First-principles data

Crystal; Symmetry; System; Method; Remark; Result
ScAgTe2; P-421m; -; DD-r²SCANH; -; calculated band gap 0.96 eV
NaRhSe2; R3m; -; GGA-PBEsol; doubtful; static dielectric constant 19.2
SrNiSi; P4/nmm; -; DFT-LDA; -; density of states within about 0.2 eV of the Fermi level 0.582 states/eV per atom
BaSr3Pd; Pm-3m; -; GGA-PBEsol; without LO-TO splitting; highest zone-center phonon frequency 133 cm⁻¹
Ca2MgN2; C2/m; (001) plane strained biaxially by +0.5%; r²SCANh; -; calculated smallest direct gap 1.245 eV
B5P2AsSb2; R3m; -; GGA-PBEsol; -; bulk modulus 131 GPa
KReCl6; R-3; -; r²SCAN+D3(BJ)-ATM; -; net magnetic moment 0.25 μB per atom
PtRh2Cd; Cmmm; constrained to the PtRh2Zn lattice; MS-PBEl; -; "density of states within about 0.2 eV of the Fermi level 0.855 states/eV per atom; mean Fermi velocity 4.521 10⁵ m/s"
BaSr; Pm-3m; -; BLYP; -; "density of states within about 0.2 eV of the Fermi level 0.990 states/eV per atom; mean Fermi velocity 3.516 10⁵ m/s; Drude plasma energy (mean over directions) 2.578 eV; resistivity times mean free path, ρλ (mean over directions) 33.84 10⁻¹⁶ Ω m²"
CuAu-I-type PtMn; -; uniaxially strained by -1.6% along [001]; GGA-PBEsol; -; net magnetic moment 0.00 μB per atom
LaRh2PtB; P4/mmm; -; r²SCAN; -; "resistivity from phonons at 300 K (in the basal plane) 16.93 μΩ cm; resistivity from phonons at 300 K (along c) 28.50 μΩ cm; electron-phonon coupling constant λ 0.154; electrons' mean free path at 300 K 42.38 nm"
AlAsO4; Cmmm; -; r²SCAN; -; "lowest optical phonon at the zone centre (negative if imaginary) 182.7 cm⁻¹; mean lattice thermal conductivity at 300 K 52.33 W/(m K); mean lattice thermal conductivity at 300 K with a single isotope of each element 52.43 W/(m K)"
ScZnIn2; P4/mmm; -; RPA@r²SCAN; -; formation energy -0.34 eV per atom
Hf2CSn MAX phase; P63/mmc; -; GGA-PBEsol; -; volume 17.0 Å³ per atom
LaCuGe3; I4mm; -; GGA-PBEsol; -; formation energy -0.48 eV per atom
BiAg2GaS4; I-4; -; MACE-MPA-0 (machine-learned potential); -; volume 25.6 Å³ per atom